Computed values

[r2SCAN ΔSCF on r2SCAN+rVV10 geometries] clean (10-10) surface of AlN, C atom (in C3H9Si; bonded to 3 H and Si; one of 2 alike) of reacted SiMe3Cl (split into C3H9Si (on Al and N) and Cl (on Al)), coverage 1.08 per nm² (remark: its lab check passed, but had no case like this; other products may be lower): C 1s binding energy (referenced to the vacuum level of the adsorbate-free surface, calibrated to one measured line) = 288.81 eV
[PBEsol ΔSCF on r2SCAN+rVV10 geometries] gaseous tris(isopropylcyclopentadienyl)lanthanum (La(iPrCp)3), C atom (bonded to H and 3 C; one of 3 alike), isolated molecule (remark: its lab check passed, but lacked some of these elements): C 1s CEBE (vs. vacuum, calibrated to one measured line) = 290.65 eV, C 1s binding energy shift relative to C bonded to 4 H in gas-phase CH4 = -0.19 eV
[PBEsol ΔSCF on r2SCAN+rVV10 geometries] bare monoclinic-phase HfO2 (-111) substrate, C atom (bonded to 3 H and Ga; C-Ga 1.96 Å) of intact adsorbed GaMe3, coverage 0.76 per nm² (remark: its lab check passed, but had no case like this): C 1s binding energy (referenced to the vacuum level of the adsorbate-free surface, calibrated to one measured line) = 288.46 eV
[r2SCAN ΔSCF on r2SCAN+rVV10 geometries] Ru(0001) with a quarter monolayer of atomic oxygen adsorbed at hcp hollows in a (2×2) arrangement, C atom (bonded to H, 2 C and Mg; one of 5 alike) of intact adsorbed MgCp2, coverage 0.99 per nm² (remark: its lab check passed, but had no case like this; partly dissociated, with a bond stretched by over 18%): C 1s BE (vs. E_F, one-point calibration to experiment) = 284.16 eV
[r2SCAN ΔSCF on r2SCAN+rVV10 geometries] gaseous vinyltrimethylsilane (SiMe3(vinyl)), C atom (bonded to 2 H and C), isolated molecule: C 1s CEBE (vs. vacuum, calibrated to one measured line) = 290.19 eV, C 1s binding energy shift relative to C bonded to 4 H in gas-phase CH4 = -0.65 eV, C 1s binding-energy shift excluding final-state relaxation, relative to C coordinated to 4 H in gaseous CH4 = 0.60 eV, final-state term of ΔBE(C 1s) vs. gas-phase CH4 (reference C bonded to 4 H) = -1.25 eV
[PBEsol ΔSCF on r2SCAN+rVV10 geometries] clean Mo(110), C atom (bonded to 3 H and N; one of 6 alike) of intact adsorbed HfCp(NMe2)3, coverage 0.89 per nm² (remark: its lab check passed, but had no case like this): C 1s BE (vs. E_F, one-point calibration to experiment) = 285.55 eV
[RPBE ΔSCF on r2SCAN+rVV10 geometries] pristine NiSi(010) in the Pnma setting with b as the smallest lattice parameter, C atom (in CO; bonded to O, and to Ni of the surface) of reacted Mo(CO)6 (split into C5MoO5 (on Ni and Si) and CO (on Ni)), coverage 0.89 per nm² (remark: its lab check passed, but had no case like this; the thin slab distorts; the surface is metastable, as it has a lower form; other products may be lower): C 1s BE (vs. E_F, one-point calibration to experiment) = 286.10 eV
[r2SCAN ΔSCF on r2SCAN+rVV10 geometries] trimethylsilylated α-cristobalite SiO2(101) (2.4 OSiMe3/nm², 2.4 OH/nm²), surface C atom (bonded to 3 H, and to Cl of the adsorbate; 0.4 Å below the adsorbate-free surface's top heavy atom) beside reacted ClF3 (split into CH3Cl (with CH3 from the slab, with no bond to the surface), CH3F (with CH3 from the slab, with no bond to the surface) and 2 × F (on Si)), coverage 0.61 per nm² (remark: its lab check passed, but had no case like this; one of several forms of this termination; other products may be lower): C 1s binding energy (referenced to the vacuum level of the adsorbate-free surface, calibrated to one measured line) = 290.91 eV
[r2SCAN ΔSCF on r2SCAN+rVV10 geometries] a-InGaZnO4 with OH coverage of 6.9 nm⁻², C atom (bonded to 3 H and N; one of 8 alike) of intact adsorbed Sn(NMe2)4, coverage 0.86 per nm² (remark: its lab check passed, but had no case like this; one small patch, and a learned potential made the glass; the surface is metastable, as it has a lower form; at best metastable, as a reacted form is lower): C 1s binding energy (referenced to the vacuum level of the adsorbate-free surface, calibrated to one measured line) = 290.56 eV
[HSE06 ΔSCF on r2SCAN+rVV10 geometries] hydroxyl-terminated α-Al2O3(0001) at a bridging OH coverage of 15.3 nm⁻², C atom (in C2H6AlO; bonded to 2 H, C and Al) of the adsorbed product of the step O-AlEt2* + H2O → O-AlEt(OH)* + C2H6 (earlier: AlEt3 monomer binds at O-H and loses Et as C2H6), coverage 0.73 per nm² (remark: its lab check passed, but had no case like this; the product may have lower forms): C 1s binding energy (referenced to the vacuum level of the adsorbate-free surface, calibrated to one measured line) = 287.91 eV
[PBEsol ΔSCF on r2SCAN+rVV10 geometries] 4H-SiC(0001), with one OH on each top Si atom, surface C atom (bonded to 4 Si; 2.3 Å below the surface's top heavy atom; one of 12 alike) (remark: an idealized termination): C 1s CEBE (vs. vacuum, calibrated to one measured line) = 287.82 eV, C 1s chemical shift referenced to the substrate's own C 1s line = -0.05 eV
[RPBE ΔSCF on r2SCAN+rVV10 geometries] clean Rh(111), C atom (bonded to H and 2 C, and to Rh of the surface) of intact adsorbed acetylacetone (enol), coverage 1.01 per nm² (remark: its lab check passed, but had no case like this): C 1s BE (vs. E_F, one-point calibration to experiment) = 284.21 eV
[RPBE ΔSCF on r2SCAN+rVV10 geometries] clean (110) surface of RuAl, C atom (bonded to 3 H and In) of intact adsorbed InMe3, coverage 1.00 per nm² (remark: its lab check passed, but had no case like this; at best metastable, as a reacted form is lower): C 1s BE (vs. E_F, one-point calibration to experiment) = 283.19 eV
[r2SCAN ΔSCF on r2SCAN+rVV10 geometries] gaseous methoxo(methyl)bis(methylcyclopentadienyl)hafnium (Hf(MeCp)2Me(OMe)), C atom (bonded to 3 C and Hf; one of 2 alike), isolated molecule (remark: its lab check passed, but lacked some of these elements): C 1s CEBE (vs. vacuum, calibrated to one measured line) = 289.98 eV, C 1s binding energy shift relative to C bonded to 4 H in gas-phase CH4 = -0.86 eV, C 1s binding-energy shift excluding final-state relaxation, relative to C coordinated to 4 H in gaseous CH4 = 0.90 eV, final-state term of ΔBE(C 1s) vs. gas-phase CH4 (reference C bonded to 4 H) = -1.76 eV
[r2SCAN ΔSCF on r2SCAN+rVV10 geometries] β-Si3N4(0001) surface with 6.0 NH2 and 6.0 NH groups per nm², C atom (in C6H16HfN2; bonded to 2 H, N and C; one of 2 alike) of the adsorbed product of the step N-H* + N-Hf(NEtMe)3* → (N)2Hf(NEtMe)2* + HNEtMe (earlier: Hf(NEtMe)4 binds at N-H and loses NEtMe as HNEtMe), coverage 0.67 per nm² (remark: its lab check passed, but had no case like this; the product may have lower forms): C 1s binding energy (referenced to the vacuum level of the adsorbate-free surface, calibrated to one measured line) = 289.40 eV
[PBEsol ΔSCF on r2SCAN+rVV10 geometries] clean Ir(111), C atom (in CO; bonded to O, and to Ir of the surface; one of 2 alike) of reacted CoCp(CO)2 (split into C5H5Co (on Ir) and 2 × CO (on Ir)), coverage 0.98 per nm² (remark: its lab check passed, but had no case like this; other products may be lower): C 1s BE (vs. E_F, one-point calibration to experiment) = 286.20 eV